Computed values

| crystal | case | theory | remark | result |
|---|---|---|---|---|
| amorphous phase of HfSiO₄ | reaction Si-O + H2O → Si-OH + H-O of one molecule with one Si-O bond, at one typical 1.61 Å bond of the attacked SiO4 unit, leaving O shared by 1 Si and 2 Hf, its other bonds at 96° and 159° to this one | r²SCAN on r²SCAN+rVV10 geometries | the same calculation in r2SCAN+rVV10 missed its lab check on reaction energies; a learned potential made the glass; other bonds change too; the search is unsure in glasses with a metal; the attacked bond doesn't fully break | energy of the product minus that of the free molecule plus the empty glass 0.27 eV |
| iridium cluster (n = 6) on a monolayer MoTe₂ support | putative global minimum, unreacted with the surface | r²SCAN+rVV10 | this method missed its lab check; rests on an intact structure that is metastable against reacting with the surface | energy gain per atom on clustering of isolated adatoms (positive if clustering is favourable) 1.36 eV; E_(N−1) + E_1 − E_N (adsorbed clusters and isolated adatom) 1.67 eV; energy per atom relative to the bulk metal 2.78 eV; E_b/n relative to isolated gas-phase atoms (positive = bound) 4.80 eV; ΔE of fission into supported clusters of size 4 and 2 3.08 eV; ΔE of fission into supported clusters of size 3 and 3 3.07 eV |
| N-for-O substitution in amorphous In-Ga oxide with 1 In to every 1 Ga | O site, originally CN = 3 with r(O–Ga) = 1.84, 1.85 Å and r(O–In) = 2.18 Å | r2SCAN meta-GGA | a learned potential made the glass; not checked against measurements, and a related check on crystals missed; a single hole may be bound too weakly; one site in one model | effective U parameter (correlation energy) 0.76 eV |
| otherwise H-terminated Si(110) | reaction PH3(g) → PH2* + H* (dissociative adsorption; PH2 goes to the Si atom and H to the Ge atom) at two bonded surface atoms (bare Si and bare Ge), cell cross-section 1.25 nm² parallel to the surface | transition-state theory on HSE06-D3(BJ)//r²SCAN+rVV10 with a ωB97M-V cluster correction | r2SCAN+rVV10 missed its lab check on barriers | log10 of the rate constant in s⁻¹ from the adsorbed state at 800 °C 8.2; log10 of the rate constant in s⁻¹ from the adsorbed state at 1000 °C 9.0 |